Task: estimate the r2SCAN+rVV10 result for Ba3SnN [P63/mmc].
Answer: maximum on-site magnetic moment 0.38 μ_B, μ_0M_s 0.06 T, Fermi-level spin polarization magnitude 48 % and ferromagnetic stabilization energy relative to the lowest competing magnetic order 7.3 meV per magnetic atom

Q: What does r2SCAN+U give for KVF3 [R-3m]?
A: The enthalpy of formation is -3.04 eV atom⁻¹.

Task: estimate the PBE result for Ca5Sn3 [I4/mcm].
Answer: mean atomic volume 32.2 Å3/atom

Q: What does PBE give for monoclinic Ba2S4Si [P2_1/m]?
A: The density is 3.67 g/cm³, the signed distance to the hull of all other phases (positive above) is -50 meV atom⁻¹ and the cohesive energy (E_coh) is 4.60 eV atom⁻¹.
In experiments on Ba2S4Si (orthorhombic, Pnma), the density is 3.93 g/cm³ (X-ray density).